Computed values

[transition-state theory on rev-vdW-DF2//r2SCAN+rVV10] amorphous SiO2 with 4.1 OH per nm², tricarbonyl(trimethylenemethane)ruthenium adsorbed on a full inhibitor layer of acetic acid (bound by AcOH + OH* → C2H3O2* + H2O; 3.4 per nm²), less one molecule per cell,, 1.45 nm² cell, gas at 10 Pa (remark: not checked against measurements; one patch of a glass that a learned potential made; the slab has a lower form; with estimated vibrations): log10 of the equilibrium fractional coverage by the intact molecule, ignoring reactions (250 °C) = -9.4